## amorphous InGaZnO₄, O atom (bonded to 1 In, 1 Ga and 2 Zn; 3.94 Å from the defect) at interstitial H (charge -1; as H on metal; nearest metals In at 1.8 Å, In at 2.0 Å, Ga at 2.7 Å, Zn at 2.7 Å and Zn at 3.0 Å)
LAK on r²SCAN geometries results
remark: such values missed their lab check; a learned potential made the glass; usually not the lowest form at this charge; includes a lasting rearrangement of the glass; the sign means little, as η is near 1
quadrupole coupling C_Q of ¹⁷O: -1.30 MHz